{"formula": "rutile (TiO₂)", "case": "pair made of substitutional Ga on the Ti site and an O vacancy defect, charge 0, spin 1/2, about C1 symmetry, nucleus: Ti with 6 O at 1.86 to 2.03 Å, 2.83 Å from the atom with the most spin", "xc": "HSE06", "remark": "hardly checked against measurements for such a metal; the defect's images may have set the spin's place; much of the isotropic part may be the PAW potential's error; the orbital term is left out, and may be large", "principal value of A(⁴⁷Ti) with the smallest magnitude [MHz]": -0.24, "principal value of A(⁴⁷Ti) with the second-largest magnitude [MHz]": 2.22, "⁴⁷Ti hyperfine matrix eigenvalue with the largest absolute value [MHz]": 4.26, "core correction A1c to the isotropic ⁴⁷Ti HFCC [MHz]": 5.05}